DFT (PBEsol) predicts that a (100)-oriented surface of tetragonal IrRh3 in I4/mmm (9.5 Å thick layer) has an electron work function of 5.34 eV. HISS gives the (110) surface of Ti2MoFe in P4/mmm (4.3 Å film) an electron work function of 4.18 eV. hybrid DFT (HSE06) gives a (100)-oriented surface of tetragonal CeCu2Si2 in I4/mmm (6.0 Å thick layer) an electron work function of 4.02 eV. DFT (r2SCAN) gives a (100)-oriented surface of tetragonal Hf4NiGe in I422 (12.9 Å thick layer) an electron work function of 3.07 eV. hybrid DFT (HSE06) gives a (100)-oriented surface of orthorhombic HfZr2N in Immm (9.9 Å thick layer) an electron work function of 2.69 eV. DFT (r2SCAN) predicts that the (100) surface of Pt4Cu in I4/m (9.1 Å film) has an electron work function of 5.22 eV. rev-vdW-DF2 gives a (100)-oriented surface of orthorhombic Sc5AsSe4 in Immm (7.6 Å thick layer) an electron work function of 3.71 eV. hybrid DFT (HSE06) predicts that the (110) surface of YbIr in Pm-3m (13.9 Å film) has an electron work function of 3.46 eV. hybrid DFT (HSE06) predicts that the (110) surface of MgSc2Co in P4/mmm (8.8 Å film) has an electron work function of 3.57 eV. DFT (PBEsol) predicts that a (110)-oriented surface of tetragonal Ba2Zn in I4/mmm (14.3 Å thick layer) has an electron work function of 2.55 eV. r2SCAN+SOC gives a (11-20)-oriented surface of hexagonal Y2AuCuSi2 in P-6m2 (8.3 Å thick layer) an electron work function of 3.87 eV. DFT (r2SCAN) gives a (0001)-oriented surface of rhombohedral Fe2Co3 in R-3m (12.1 Å thick layer) an electron work function of 4.05 eV. mBEEF gives a (010)-oriented surface of orthorhombic Sc2Pt4AlSi in Amm2 (8.8 Å thick layer) an electron work function of 4.27 eV. DFT (r2SCAN) predicts that the (010) surface of Ag2Al in P21/m (7.5 Å film) has an electron work function of 4.20 eV. MS0 predicts that the (100) surface of ZrCoGe in P4/nmm (9.5 Å film) has an electron work function of 3.72 eV. hybrid DFT (HSE06) gives a (10-10)-oriented surface of trigonal Pt3Cu2 in P-3m1 (9.4 Å thick layer) an electron work function of 4.91 eV. DFT (PBEsol) gives a (110)-oriented surface of tetragonal Ba3Mg2 in P4/mmm (9.1 Å thick layer) an electron work function of 2.55 eV. BEEF-vdW predicts that a (101)-oriented surface of tetragonal SrCu4Ga4 in I4/m (7.9 Å thick layer) has an electron work function of 4.45 eV. DFT (r2SCAN) gives a (001)-oriented surface of tetragonal BaIr4In6 in I-42m (9.9 Å thick layer) an electron work function of 4.02 eV. DFT (r2SCAN) predicts that a (010)-oriented surface of monoclinic TaNi4Ga in C2/m (3.9 Å thick layer) has an electron work function of 4.68 eV. DFT-LDA predicts that a (0001)-oriented surface of trigonal Ir2Rh in P-3m1 (19.8 Å thick layer) has an electron work function of 5.86 eV. r2SCAN+SOC predicts that a (10-11)-oriented surface of rhombohedral MgAg3Ga3 in R-3m (12.6 Å thick layer) has an electron work function of 4.38 eV. DFT (r2SCAN) predicts that a sheet of Ta6Mo6S11NSe12 (remark: doubtful) has an electron work function of 5.92 eV. optPBE-vdW gives a (110)-cut slab of LaCu2SnSb (~9 Å slab cut parallel to {100} of the tetragonal parent structure, with Ag occupying the outermost Cu sites) an electron work function of 4.05 eV. DFT (r2SCAN) gives the (101) surface of TiMo2Ga2 in P4/mbm (9.1 Å film) (remark: doubtful: the cells may differ in a second way, such as a distortion that only some of them made, so their differences needn't come from the stated change) an electron work function of 3.95 eV. DFT (r2SCAN) predicts that a (10-10)-oriented surface of hexagonal PtAu in P63/mmc (12.1 Å thick layer) has an electron work function of 5.48 eV. DFT (PBEsol) predicts that a (001)-oriented surface of orthorhombic MgInBi in Pnma (12.8 Å thick layer) has an electron work function of 3.93 eV. DFT (PBEsol) predicts that a (100)-oriented surface of tetragonal Hf2Zn2Ga in P4/mbm (6.4 Å thick layer) has an electron work function of 3.71 eV. DFT (r2SCAN) predicts that a (100)-oriented surface of orthorhombic Y3Ir in Pnma (3.6 Å thick layer) has an electron work function of 2.90 eV. hybrid DFT (HSE06) gives a (10-10)-cut slab of RuCoCu (thickness ~9 Å, Pt replacing the outermost Cu atoms) (remark: doubtful) an electron work function of 4.71 eV. As measured, Mo2C (phase not stated) has a work function of 4.74 eV. vdW-DF-cx predicts that a (10-10)-oriented surface of trigonal Mo2C in P-31m (18.0 Å thick layer) has an electron work function of 4.16 eV. r2SCAN+rVV10 predicts that a (110)-oriented surface of tetragonal NiCuZnAl in P4mm (6.1 Å thick layer) has an electron work function of 4.83 eV.